First-principles data

hybrid DFT (HSE06) run on Ba2TcH7 in Cm, +6.75% shear strain between [001] and [010] finished: calculated energy band gap = 2.69 eV